At the LDA+U level, Heusler InAu2Pr (remark: doubtful: the run may have ended in a false, metastable or unconverged electronic or spin state) shows a Fermi-surface average of vF of 1.716 10⁵ m/s.